DFT results

r2SCAN + SOC gives holes in the valence band of Bi<sub>2</sub>Sr<sub>5</sub>OS (P4/mmm) (remark: The undoped crystal's own electrons and holes change the coefficient by 10 μV/K or more up to 10¹⁸ per cm³ at 900 K, and the second set's often at heavier doping and lower temperature too. Those values hang on the gap, and on giving electrons and holes the same relaxation time. r2SCAN usually makes a gap too narrow. HSE06 gives these bands a gap of 0.90 eV) a Seebeck coefficient at 900 K and a carrier concentration of 1e+18 cm⁻³ of 404 μV K⁻¹, a Seebeck coefficient at 900 K and a carrier concentration of 1e+19 cm⁻³ of 281 μV K⁻¹ and a Seebeck coefficient at 900 K and a carrier concentration of 1e+20 cm⁻³ of 110 μV K⁻¹.